[PBEsol+D3] MgHg2SeTe2 (Cm), (010) surface, 4.5 Å film: CBM depth below vacuum = 3.56 eV
[DFT-LDA] InAl4P2As3 (Cm), (010) surface, 6.0 Å film: CBM depth below vacuum = 5.05 eV
[DFT (PBEsol)] HfSiO4 (I41/amd), (110) surface, 9.3 Å film: CBM depth below vacuum = 3.40 eV
[HSE06+D3(BJ)] Ta3CSe3 (R-3), sheet, 1 layer (remark: doubtful): CBM depth below vacuum = 4.62 eV
[HISS+SOC] (100)-oriented tetragonal aluminum antimonide surface (#136), d_slab = 18.7 Å: CBM depth below vacuum = 4.70 eV; vs expt.: AlSb (zincblende, F-43m): electron affinity 3.6 eV (300 K)
[DFT (PBEsol)] (11-20)-oriented trigonal CsCrVCl6 surface (#149), d_slab = 9.3 Å: CBM depth below vacuum = 4.65 eV
[HSE06 hybrid DFT] (010)-oriented monoclinic Ag2HgGeSe3Te surface (#8), d_slab = 12.6 Å: CBM depth below vacuum = 4.78 eV
[r²SCAN+D3(BJ)] Sb2Se3 (P21/c), sheet, 1 layer: CBM depth below vacuum = 3.66 eV; vs expt.: Sb2Se3 (Pnma): electron affinity 4.15 eV
[HLE17] ZrReS4, Bi substituting for Re in a sheet, 1 in 6: CBM depth below vacuum = 7.23 eV
[HSE06 hybrid DFT] (010)-oriented monoclinic CaBiO3 surface (#14), d_slab = 12.0 Å: CBM depth below vacuum = 3.06 eV
[r2SCAN meta-GGA] (100)-oriented tetragonal ordered In0.4Ga0.6P surface (#119), d_slab = 5.9 Å: CBM depth below vacuum = 4.80 eV
[DFT (PBEsol)] (010)-oriented monoclinic MnOF2 surface (#14), d_slab = 7.4 Å: CBM depth below vacuum = 5.71 eV
[BEEF-vdW] (010)-oriented monoclinic CdZn2O3 surface (#9), d_slab = 15.1 Å: CBM depth below vacuum = 5.11 eV
[DFT-LDA] (100)-oriented orthorhombic La2OSe2 surface (#36), d_slab = 4.2 Å: CBM depth below vacuum = 3.33 eV
[r2SCAN meta-GGA] (001)-oriented tetragonal Sr2SbBr surface (#141), d_slab = 10.0 Å: CBM depth below vacuum = 2.49 eV
[r2SCAN meta-GGA] (100)-oriented monoclinic Ca2Zr3O8 surface (#12), d_slab = 10.5 Å: CBM depth below vacuum = 0.43 eV
[HSE06 hybrid DFT] (101)-oriented tetragonal Ra2TeH2 surface (#139), d_slab = 4.2 Å: CBM depth below vacuum = 0.96 eV
[DFT (PBEsol)] (001)-oriented tetragonal Fr2SnI4 surface (#139), d_slab = 9.6 Å: CBM depth below vacuum = 3.28 eV
[HISS] Te2SeO7, V substituting for Te in a sheet, 1 in 8 (remark: doubtful): CBM depth below vacuum = 5.56 eV
[DFT-LDA] (11-20)-oriented rhombohedral B4P2AsSb surface (#160), d_slab = 6.7 Å: CBM depth below vacuum = 4.98 eV
[AM05] (010)-oriented rhombohedral ordered Sn0.5Ge0.5Se0.5Te0.5 surface (#160), d_slab = 8.3 Å: CBM depth below vacuum = 3.89 eV
[revTPSS] (11-20)-oriented trigonal MgPbSnSe3 surface (#156), d_slab = 4.1 Å: CBM depth below vacuum = 3.10 eV
[DFT (PBEsol)] (010)-oriented monoclinic Cs2WO2F4 surface (#12), d_slab = 9.2 Å: CBM depth below vacuum = 3.53 eV
[HSE06 hybrid DFT] (100)-oriented tetragonal ordered GaP0.2As0.4Sb0.4 surface (#119), d_slab = 6.2 Å: CBM depth below vacuum = 4.59 eV